Calculated properties

Formula & Symmetry & System & Functional & Bader charge on C for defect charge state q = +4 [e] & Bader charge on C for defect charge state q = +2 [e] & Bader charge on C for defect charge state q = -2 [e] \\
\hline
stibnite Sb2S3 & Pnma & interstitial C & r2SCAN+rVV10 & -0.58 & -0.49 & -1.13 \\